formula; case; functional; remark; transition-state destabilization relative to the clean surface, both energies referenced to the gas (positive = less stable) [eV]
decomposition of (CH₃)₂NNH₂* to CH₃N(CH₂)NH₂* + H* over Rh(111) in the presence of coadsorbed cyclopentadienyl (Cp) at 1.9 nm⁻²; periodic surface cell of 1.57 square nanometres; rev-vdW-DF2; "this method missed its lab check on clean surfaces' barriers; the clean surface's cell may differ in width"; 0.47